First-principles data

1. tetragonal KNbO3, Eu on the K site, doped with 16.7% europium: HSE06 calculated widest band gap in the vicinity of the Fermi level 2.206 eV, calculated HOMO-LUMO energy gap ΔEHL 0.000 eV
2. cubic Mo3Cr (#223): HSE06 D(E) averaged from about 0.4 eV below to about 0.4 eV above EF 0.456 states/eV per atom
3. tetragonal Fe2PtNi (#119): PBEsol lowest q = 0 optical phonon frequency ν_opt (minus sign if imaginary) 164.2 1/cm
4. tetragonal Sc3ZrSb2 (#115), neutral Zr on the Sc site (5-fold site), 24-atom supercell, referenced to the pure elements: MACE-MPA-0 (machine-learned potential) formation energy E_f 0.37 eV
5. rhombohedral InAl6P4As3 (#160), Si on the P site (site 3 of 4), sublattice concentration 1/12: PBEsol (remark: doubtful: it relaxed to a cell whose proportions differ from the given one's by over 8%) calculated widest band gap in the vicinity of the Fermi level 1.016 eV, calculated HOMO-LUMO energy gap ΔEHL 0.000 eV
6. tetragonal InGaAl2Sb4 (#111): r2SCAN D(E) averaged from about 0.4 eV below to about 0.4 eV above EF 0.367 states/eV per atom
7. triclinic Rb2B2Se7 (#2), Al on the B site, sublattice concentration 1/8: DSH calculated widest band gap in the vicinity of the Fermi level 3.702 eV, calculated HOMO-LUMO energy gap ΔEHL 3.702 eV
8. monoclinic Mg2RuCoSb2 (#15), Cu on the Co site, sublattice concentration 1/4: BEEF-vdW D(E) averaged from about 0.4 eV below to about 0.4 eV above EF 0.590 states/eV per atom, spin polarization near EF -2.45 %, total spin moment ms of the cell 1.181 μB, largest atomic spin magnetic moment 0.640 μB
9. tetragonal CaFeCoC2 (100) surface (#119), slab thickness = 6.8 Å: r2SCAN specific surface energy 2.14 J/m2
10. tetragonal LaYBi (#139): SevenNet-0 (machine-learned potential) K0 53 GPa
11. monoclinic Ni4Au2Ag3 (#12): MACE-MPA-0 (machine-learned potential) enthalpy of formation 0.19 eV per atom
12. Fr2MoAgBr6 (Fm-3m), Cs substituting for Fr, 1 in 8: r2SCAN total spin moment ms of the cell 12 μB, largest atomic spin magnetic moment 2.532 μB
13. tetragonal Pd6CuIn (#123): r2SCAN-L D(E) averaged from about 0.4 eV below to about 0.4 eV above EF 0.872 states/eV per atom
14. trigonal RuNiCu9Al (#156): SG4 D(E) averaged from about 0.4 eV below to about 0.4 eV above EF 0.619 states/eV per atom
15. CdPtSi (Pnma): PBEsol average volume per atom 16.5 Å³/atom
16. rhombohedral Y4Cu2ZnGa (#166), Ge on the Ga site, sublattice concentration 1/4: r2SCAN substitutional energy -0.52 eV
17. tetragonal Cd3Zn2Te5 (100) surface (#119), slab thickness = 4.5 Å: HSE06 E_vac − E_CBM 3.01 eV
18. CrIrNi, film, in (010) orientation,, thickness ≈ 8 Å, indices referred to the ordered cell: PBEsol unit-cell parameter a 4.447 Å, lattice constant b 4.451 Å, average nearest-neighbor distance 2.466 Å, vertical height h between the lowest and highest atoms 6.185 Å
19. tetragonal Si4C (101) surface (#141), slab thickness = 10.4 Å: r2SCAN+D3(BJ)-ATM work function 5.15 eV
20. tetragonal Sc5Ru4Rh (110) surface (#123), slab thickness = 6.7 Å: HISS D(E) averaged from about 0.2 eV below to about 0.2 eV above EF 0.660 states/eV per atom
21. orthorhombic Nb3MoRu (001) surface (#63), slab thickness = 9.0 Å: r2SCAN work function 4.41 eV
22. tetragonal Ti11PbAu4 (#141), well-separated dopants: HSE06 (remark: doubtful: it includes the strain energy of another functional's geometry) energy change ΔE on forming the pair from isolated defects -0.272 eV
23. Ag2TeO3 (P21/c): MS1 calculated E_gap 1.83 eV
24. GaAl2AsSb2 (I-4m2), (100) surface, 10.6 Å film: HSE06 average nearest-neighbor distance 2.551 Å, film thickness t from the outermost nuclear positions 9.130 Å, shortest interatomic contact 2.432 Å